Simulation summary

r2SCAN+rVV10 predicts that SbTe3 (Pmmm) has an imaginary part of the interband dielectric function at 3 eV of 2.7 and an imaginary part of the interband dielectric function at 5 eV of 0.78.
DFT (r2SCAN) predicts that rhombohedral CrMn4Se8 (R-3m) has a magnetization of 0.75 T and a spin polarization ratio at the Fermi level of 100 %.
r2SCAN+rVV10 predicts that monoclinic C7H4Cl5FOTi (P21/c) has a NN H–C separation of 1.08 Å, a NN C–O separation of 1.22 Å, a NN C–F separation of 1.33 Å, a nearest-neighbour C–C distance of 1.38 Å, a NN C–Cl separation of 1.74 Å and a NN Ti–O separation of 2.10 Å.
DFT (r2SCAN) gives tetragonal PtPrSi (I41md) a R(450 nm) of 32 %, a R(550 nm) of 47 %, a R(633 nm) of 54 % and a R(650 nm) of 54 %.
DFT (r2SCAN) gives monoclinic InAg3Ba2 (Cm) a C44 of 11.8 GPa, a C55 of 11.6 GPa, a C66 of 15.6 GPa, a C15 of 3.2 GPa, a C25 of 3.5 GPa and a C35 of 0.0 GPa.
DFT (r2SCAN) gives Zn5Bi (P6/mmm) a Fermi-level density of states of 0.32 per eV per atom.
r2SCAN with spin–orbit coupling gives triclinic Co5Li7O12 (P-1) a magneto-crystalline anisotropy energy density K_MCA of 0.41 MJ/m³ and a magnetocrystalline anisotropy energy of 0.24 meV per magnetic atom.
DFT (r2SCAN) predicts that rhombohedral Zn3Sc4Si (R-3m) (remark: metallic, and in good metals electrons carry most of the heat) has a Wiedemann–Franz electronic thermal conductivity at 300 K of 21 W/(m K), a bulk-to-shear modulus ratio of 1.75, a longitudinal sound velocity of 5.73 km/s, a sound velocity v_T (shear mode) of 3.26 km/s, an average elastic wave velocity v_m of 3.63 km/s, a Debye temperature θ_D of 411 K and a glass limit of κ_lat of 0.99 W/(m K).